First-principles data

Lu2Fe2O7 [Fd-3m] by r2SCAN+U -> Lu 5d PDOS at EF (states/eV/Lu atom) 0.015, Lu 4f PDOS at EF (states/eV/Lu atom) 0.010, Fe 3d PDOS at EF (states/eV/Fe atom) 0.20, O 2p PDOS at EF (states/eV/O atom) 0.21
Ba2Pd4Sn3 [Cmce] by DFT-r2SCAN -> Ba 5d PDOS at EF (states/eV/Ba atom) 0.50, Pd 4d PDOS at EF (states/eV/Pd atom) 0.29, Sn 5s PDOS at EF (states/eV/Sn atom) 0.069, Sn 5p PDOS at EF (states/eV/Sn atom) 0.70
Pd2InO4 [I41/a] by DFT-r2SCAN -> Pd 4d PDOS at EF (states/eV/Pd atom) 0.40, In 5s PDOS at EF (states/eV/In atom) 0.001, In 5p PDOS at EF (states/eV/In atom) 0.012, O 2p PDOS at EF (states/eV/O atom) 0.10
ScNi2Al5 [I4/mmm] by DFT-r2SCAN -> Sc 3d PDOS at EF (states/eV/Sc atom) 0.64, Ni 3d PDOS at EF (states/eV/Ni atom) 0.43, Al 3p PDOS at EF (states/eV/Al atom) 0.21